- anion-site As-doped (2.08%) layered hexagonal GaN, constrained flat, σ = 0, Ga48N47As supercell: r2SCAN+rVV10 average QTAIM atomic charge of Ga 1.69 e, average QTAIM atomic charge of N -1.70 e, average QTAIM atomic charge of As -1.04 e
- GaN, layered hexagonal, buckling suppressed by constraint, cation-site dopants Ca (8.33%) and Ti (8.33%), εxx = εyy = +2% referred to the wurtzite phase's (0001) plane, one SQS realization, Ga40Ca4Ti4N48: r2SCAN+rVV10 average QTAIM atomic charge of Ga 1.69 e, average QTAIM atomic charge of Ca 1.41 e, average QTAIM atomic charge of Ti 2.06 e, average QTAIM atomic charge of N -1.69 e